First-principles data

Ca2Pt2GaSn3 (space group No. 8), (010)-oriented surface, 10.9 Å thin film by GGA-PBEsol => surface energy 0.99 J/m²
Cs2GeBr4ClI (space group I4mm) by r²SCAN => elastic Debye temperature 121.7 K